We ran transition-state theory with Eckart tunneling on PW6B95-D3(BJ)//ωB97X-D3(BJ) on the gas-phase abstraction MoF5 + CH3 → MoF4 + CH3F (remark: not checked against measurements) and found that its log10 of the rate constant in cm³ molecule⁻¹ s⁻¹ (100 °C, high-pressure limit) is -14.6, its log10 of the rate constant in cm³ molecule⁻¹ s⁻¹ (200 °C, high-pressure limit) is -14.2, its log10 of the rate constant in cm³ molecule⁻¹ s⁻¹ (300 °C, high-pressure limit) is -13.9 and its log10 of the rate constant in cm³ molecule⁻¹ s⁻¹ (400 °C, high-pressure limit) is -13.6.

We ran HSE06-D3(BJ)//r2SCAN+rVV10 on the etch step (*Si)GeH2Cl + HF(g) + H2O(g) → *SiH + GeH2ClF(g) + H2O(g) (HF breaking the last Ge-Si back bond, with H2O as the proton's relay) on Si(111) terminated with one H per outermost Si atom (1.15 nm² surface cell) (remark: r2SCAN+rVV10 missed its lab check on barriers) and found that its activation barrier (from the adsorbed state) is 1.89 eV, its transition-state energy (relative to the separated reactants) is 1.14 eV and its reverse barrier (from the adsorbed products) is 1.50 eV.